Simulation summary

ωB97M-V/SMD//B3LYP-D4 run on Si–Si oxidation by HO2⁻(aq) in silicon modeled as the SiH(SiH3)(OH)-SiH3 cluster, stepwise oxidation mechanism, 3 additional explicit waters, etchant concentration 1 mol/L (remark: this method missed its lab check) finished: electronic energy of the reactant complex relative to the separated reactants = -68.5 kJ/mol, electronic energy of the first transition state relative to the separated reactants (Si-O forms) = -49.7 kJ/mol, electronic energy of the intermediate relative to the separated reactants (adduct) = -64.9 kJ/mol, electronic energy of the second transition state relative to the separated reactants (Si-O forms, Si-Si breaks, O-O breaks and H transfer) = -46.8 kJ/mol, electronic energy of the product complex relative to the separated reactants = -599.5 kJ/mol
rev-vdW-DF2 with spin-orbit coupling run on monolayer of ZrS2 atop a polar Ga2Se3 monolayer isostructural with α-In2Se3, 1×1 ZrS2 on the tetrahedral side of a 1×1 polar layer strained to match, P toward ZrS2 (remark: not checked against measurements; rough, as the gap is nearly or fully closed) finished: valence band maximum relative to the vacuum above (at 0.24 of the way from Γ to M) = -5.482 eV, share of the valence band maximum on layer 1 from the bottom = 100 %, share of the valence band maximum on layer 2 from the bottom = 0.00 %, conduction band minimum relative to the vacuum above (at M) = -5.535 eV, share of the conduction band minimum on layer 1 from the bottom = 2 %, share of the conduction band minimum on layer 2 from the bottom = 98 %
r²SCAN on r²SCAN+rVV10 geometries run on clean TiN(100) surface, surface N atom (bonded to 5 Ti, and to Al of the adsorbate; 0.1 Å above the adsorbate-free surface's top heavy atom) beside intact adsorbed AlEt3, at a coverage of 0.86/nm² finished: Bader charge of N (ground state) = -2.01 e, Bader charge of N (with the core hole, counting its charge) = -1.63 e
DFT (r2SCAN) run on hexagonal Si3 Ti5 (P6_3/mcm, #193), Ag diffusing by the vacancy mechanism, replacing titanium, with a titanium-site vacancy as its partner finished: magnetic moment of Ag (at the transition state) = 0.0 μB, relaxation volume (at the transition state) = 4.0 Å³, shortest Ag-Si distance (at the transition state) = 2.52 Å, shortest Ag-Ti distance (at the transition state) = 2.80 Å
hybrid DFT (HSE06) run on polar orthorhombic (Pca21) HfO2 with Mg on 3.12% of the cation sites and compensating vacancies on 1.56% of the O sites, stress-free, one quasi-random Hf31MgO63 cell (remark: not checked against measurements) finished: Hill bulk modulus = 211 GPa, Hill shear modulus = 111 GPa
PBEsol at r²SCAN's lattice run on o-HfO2 (Pca2_1, #29), N–H defect pair (N_O–H_i), charge -2, at a 4-fold site of O, C1 symmetry, local vibrational mode: the highest of 3 finished: harmonic wavenumber = 1493 cm-1
RPBE run on the coincidence interface of Cu(111) with bcc Ta(110), matched at 14:10 surface cells, rotated by 10.2°, Ta strained by 3.1% and -2.7% (remark: not checked against measurements; an idealized interface) finished: work of cleaving inside the Cu, leaving its interfacial layer attached = 2.19 J/m²
r²SCAN+rVV10 run on lone tantalum atom on a free-standing one-layer InSe membrane with one missing Se atom in the top face (remark: this method missed its lab check; may not be converged) finished: energy relative to the free atom (at the transition state for passing through) = -4.06 eV, energy relative to bulk Ta (at the transition state for passing through) = 4.25 eV, energy relative to an adatom on the pristine sheet (at the transition state for passing through) = 0.47 eV
DD-r²SCAN run on β-Si3N4 (P63/m), interstitial O, net spin 0 μB at charge 0 and 1 μB at charge -1 (remark: one charge is never the lowest (negative U)) finished: mass-weighted displacement ΔQ between the charge states (0/-1) = 2.63 amu^½ Å, largest displacement of an atom between the charge states (0/-1) = 0.48 Å
ωB97X-D3(BJ) run on gaseous SiFCl2⁻, singlet, anion of: dichlorofluorosilyl radical finished: harmonic wavenumber (mode 1 of 6 in ascending order) = 154 cm-1, harmonic wavenumber (mode 2 of 6 in ascending order) = 214 cm-1, harmonic wavenumber (mode 3 of 6 in ascending order) = 265 cm-1, harmonic wavenumber (mode 4 of 6 in ascending order) = 381 cm-1, harmonic wavenumber (mode 5 of 6 in ascending order) = 425 cm-1, harmonic wavenumber (mode 6 of 6 in ascending order) = 742 cm-1
one-shot HSE06 on r²SCAN+rVV10 orbitals and geometries run on freestanding anatase-phase (I41/amd) TiO2 nanosheet with (100) faces and 9 cation layers, pristine surface (remark: not checked against measurements) finished: surface energy (mean of both faces) = 0.7 J/m²
HSE06 on r²SCAN+rVV10 geometries run on tetragonal (P42/nmc) ZrO2 with Te on 6.25% of the cation sites, stress-free, one quasi-random Zr30Te2O64 cell (remark: not checked against measurements) finished: computed band gap (counting any defect levels) = 4.6 eV